crystal & symmetry & system & functional & remark & result & experiment \\
\hline
K$_2$Rb$_2$OBr$_2$ & I4/mmm & neutral native K interstitial (K$_\text{i}$), 35-atom supercell & r²SCAN & doubtful & total spin magnetic moment of the cell 0.489 Bohr magnetons; largest single-site spin moment (m$_{max}$) 0.019 Bohr magnetons & - \\
BeZnTe2 & Cm & - & r²SCAN & - & theoretical bandgap energy 2.16 eV & - \\
CuTbSb$_2$ & P4/nmm & (100) slab, t$_{film}$ = 4.3 Å & GGA-PBEsol & - & work function Φ 3.91 eV & - \\
CuIr$_2$Ta & I4/mmm & - & N12 & - & D(E) averaged from about 0.4 eV below to about 0.4 eV above E$_F$ 0.557 states/eV per atom & - \\
CrTi$_3$Te$_8$ & R$\bar{3}$m & neutral Te vacancy defect (v$_\text{Te}$) (next to 1 Cr and 2 Ti), 24-atom supercell & HSE & - & total spin magnetic moment of the cell 6.48 Bohr magnetons; largest single-site spin moment (m$_{max}$) 3.689 Bohr magnetons & - \\
Pd3Ag & Pm-3m & - & MACE-MPA-0 (machine-learned potential) & - & heat of formation -0.03 eV atom⁻¹ & - \\
In$_2$Ge$_2$O$_7$ & Fd$\bar{3}$m & - & HLE17 & - & theoretical widest gap in the density of states around E$_F$ 1.994 eV; theoretical HOMO-LUMO gap 1.994 eV & In2Ge2O7 (C2/m): band gap = 4.43 eV \\
MnMg$_{15}$ & P$\bar{6}$m2 & neutral Mg vacancy defect (v$_\text{Mg}$) (site 5 of 5), 48-atom supercell & r²SCAN & - & D(E) averaged from about 0.4 eV below to about 0.4 eV above E$_F$ 0.379 states/eV per atom; electron spin polarization in an energy window around E$_F$ -14.07 %; largest single-site spin moment (m$_{max}$) 4.124 Bohr magnetons & - \\
ScRbSe$_2$O$_6$ & P6$_3$mc & neutral O vacancy defect (v$_\text{O}$) (3-fold site), supercell size: 40 atoms, reference: pure elements & HSE & - & defect formation enthalpy ΔH$_f$ 2.83 eV & - \\
WMoU$_2$N$_8$ & I4/mmm & - & OFR2 & - & heat of formation -0.66 eV atom⁻¹ & - \\
Al$_8$HfSc$_3$ & Cm & neutral Hf on the Sc site (Hf$_\text{Sc}$) (next to 12 Al and 4 Sc), supercell size: 36 atoms, reference: pure elements & MS-PBEl & doubtful: it includes the strain energy of another functional's geometry & defect formation enthalpy ΔH$_f$ 0.14 eV & - \\
LaYBi & I4/mmm & (100) surface, 8.9 Å film & HSEsol+SOC & doubtful: it includes the strain energy of another functional's geometry & specific surface energy 0.94 J/m² & - \\
Pd$_8$Mg$_6$SbAs & P2/m & - & GGA-PBEsol & - & cell volume per atom 15.8 Å³ per atom & - \\
AgHg2AlSe4 & I-42m & - & r²SCAN & - & theoretical bandgap energy 0.43 eV & - \\
BiPd$_6$Y & P4/mmm & - & AM05 & - & D(E) averaged from about 0.4 eV below to about 0.4 eV above E$_F$ 0.432 states/eV per atom & - \\
MoV$_2$Ti & - & (110)-oriented film, approximately 9 Å thick, with Ta on the outermost Ti sites & GGA-PBEsol & - & work function Φ 4.79 eV & - \\
Ag$_5$Ni$_4$ & I4/mmm & - & GGA-PBEsol & - & cell volume per atom 13.9 Å³ per atom & - \\
Ru$_3$WTi$_4$ & P4/mmm & (110) slab, t$_{film}$ = 10.8 Å & HSE & - & D(E) averaged from about 0.2 eV below to about 0.2 eV above E$_F$ 0.699 states/eV per atom & - \\
SnAg$_2$La & P6$_3$/mmc & Pb replacing Sn (Pb$_\text{Sn}$), 1-in-8 replacement & r²SCAN+SOC & - & D(E) averaged from about 0.4 eV below to about 0.4 eV above E$_F$ 0.578 states/eV per atom & - \\
GaNbTiC & P$\bar{6}$m2 & - & BEEF-vdW & - & D(E) averaged from about 0.4 eV below to about 0.4 eV above E$_F$ 0.350 states/eV per atom & - \\
Sn$_4$Co & I4$_1$/acd & (001) slab, t$_{film}$ = 17.3 Å & r²SCAN+rVV10 & - & specific surface energy 0.78 J/m² & - \\
Ag$_2$Au$_2$La & I4/mmm & (100) slab, t$_{film}$ = 10.0 Å & HSE & - & theoretical bandgap energy 0.00 eV & - \\
Sc3RhNi2Sn3 & P-62m & (10-10) surface, 6.3 Å film & HSE & doubtful: it includes the strain energy of another functional's geometry & specific surface energy 1.61 J/m² & - \\
V$_5$SeS$_3$ & Cm & - & r²SCAN & - & mass per unit volume 5.482 g/cm3; mean nearest-neighbour distance 2.363 Å; lattice parameter a 12.68 Å; cell parameter along the b axis 3.205 Å; cell length c 8.902 Å; cell angle beta (conventional cell) 133.9 degrees & - \\
AlZnAg$_2$F$_7$ weberite & - & Hg replacing Ag (Hg$_\text{Ag}$) (8-fold site), 1-in-8 replacement & MACE-MPA-0+D3(BJ) (machine-learned potential) & - & substitution energy E$_{sub}$ 0.41 eV & - \\
Pt2SnBi & P-6m2 & (11-20) surface, 6.4 Å film & GGA-PBEsol & - & specific surface energy 0.98 J/m² & - \\
Ni$_2$DyP$_2$ & I4/mmm & - & MS0 & - & D(E) averaged from about 0.2 eV below to about 0.2 eV above E$_F$ 0.645 states/eV per atom; electron spin polarization in an energy window around E$_F$ -49.01 %; largest single-site spin moment (m$_{max}$) 4.564 Bohr magnetons & - \\
Cu2CrSe4 & - & Al substituting for Cu in a sheet, 1 in 8 & GGA-PBEsol & - & total spin magnetic moment of the cell 2 Bohr magnetons; largest single-site spin moment (m$_{max}$) 1.084 Bohr magnetons & - \\
CuSbSe & Pmn2$_1$ & (100) slab, t$_{film}$ = 5.7 Å & PET-MAD-S 1.6 (machine-learned potential) & - & specific surface energy 0.38 J/m² & - \\
GaAg$_8$ & I4/mmm & - & HSE12s & - & theoretical bandgap energy 0.00 eV & - \\
PtScGe & Pnma & - & LDA & - & theoretical bandgap energy 0.00 eV & - \\
Pb$_3$MgSe$_2$Te$_2$ & R3m & - & HISS & - & theoretical widest gap in the density of states around E$_F$ 1.060 eV; theoretical HOMO-LUMO gap 1.060 eV & - \\